Formula & Space group & Functional & Result \\
\hline
Ba3V(BO3)3 & R-3 & r2SCAN+U & valence-band effective DOS at 300 K 1.7e+21 per cm³; ΔE to next VB (same spin) 0.00 eV; separation of the valence-band edges of the two spin channels 1.43 eV \\
CuInS2 & R3m, No. 160 & DFT-r2SCAN & first-neighbor distance r(Cu–S) 2.28 Å; first-neighbor distance r(In–S) 2.55 Å \\
LaPdHg & P-62m & DFT-r2SCAN & real part ε1 of the complex permittivity for 633 nm light -5.8; imaginary part of the dielectric constant at a wavelength of 633 nm 16 \\
CdGa2SiO6 & C2/c, No. 15 & DFT-r2SCAN & hole mass parallel to the c-axis 9.8 mₑ; effective mass of holes normal to the (100) plane 13 mₑ; b-axis hole effective mass 41 mₑ \\
CaLa2Cu3 & P4/mmm & DFT-r2SCAN & Ca 3d contribution to N(EF) in states per eV per Ca atom 0.46; La 5d contribution to N(EF) in states per eV per La atom 1.13; La 4f contribution to N(EF) in states per eV per La atom 0.13; Cu 3d contribution to N(EF) in states per eV per Cu atom 0.12 \\
Ba3Zn2Sn2 & C2/m, No. 12 & DFT-r2SCAN & ε″ (interband, 3 eV) 11; ε″ (interband, 5 eV) 5.7 \\
Ra2CmRuO6 & Fm-3m, No. 225 & DFT-r2SCAN & abs(ms) on Cm (SOC) 6.01 Bohr magnetons; modulus of the Ru atomic spin moment with SO coupling 1.51 Bohr magnetons; total spin magnetic moment with spin-orbit coupling 3.83 μB per formula unit \\
TlSrTiBr6 & Cc, No. 9 & r2SCAN+U+rVV10 & enthalpy of formation -1.6 eV atom⁻¹ \\
Sr2Bi2O5 & Pnma, No. 62 & r2SCAN shifted to the HSE06 gap & direct absorption onset at α = 1 μm⁻¹ 3.36 eV; calculated absorption onset relative to the band gap 0.16 eV; direct absorption onset at α = 10 μm⁻¹ 3.45 eV; absorption coefficient at 589 nm from direct transitions 0.00 per μm; ideal solar cell efficiency η (thickness L = 0.5 μm, direct absorption) 1.9 % \\
AuSn4Sb2 & C2/m, No. 12 & r2SCAN+rVV10 & ε″ (interband, 0.5 eV) 47; ε″ (interband, 0.75 eV) 37; ε″ (interband, 1 eV) 41; ε″ (interband, 1.25 eV) 35; ε″ (interband, 1.5 eV) 32; ε″ (interband, 2 eV) 24 \\
Ac2MgTiS6 & C2/m, No. 12 & r2SCAN shifted to the HSE06 gap & calculated absorption onset relative to the band gap 0.15 eV; direct absorption onset at α = 10 μm⁻¹ 2.27 eV; absorption coefficient at 589 nm from direct transitions 3.7 per μm; ideal solar cell efficiency η (thickness L = 0.5 μm, direct absorption) 22.4 % \\
Cs2LiYBi2 & Ibam & r2SCAN+rVV10 & enthalpy of formation -0.8 eV atom⁻¹ \\